According to PBEsol on HSE06 geometries, Li on Ga's site in wurtzite GaN (P63mc) (charge 0, spin 1, about Cs symmetry, nucleus: Ga with 4 N at 1.92 to 1.96 Å, 1.96 Å from the atom with the most spin, mean of 3 alike) (remark: the isotropic part lacks core polarization) has a ⁶⁹Ga isotropic hyperfine coupling of -33.9 MHz and an axial hyperfine coupling constant b of ⁶⁹Ga (with A∥ = a + 2b) of 0.99 MHz.